Formula  Symmetry  Functional  Calculated band gap Eg [eV]
ScSi2NbO8  I-4m2  DFT (PBE)  2.89